First-principles data

As₄SiS₈ (space group F4̄3m), at 0.5 GPa; PBEsol+D3; theoretical bandgap 0.90 eV
Ca₂SiO₄ (space group P2₁/m); B1WC; theoretical bandgap 5.74 eV
La-Y-Al compound LaY₅Al₄ (space group P4/mmm); HISS; theoretical bandgap 0.00 eV
GaCl₂Br (space group C2/m); HSE06+D3; theoretical bandgap 5.12 eV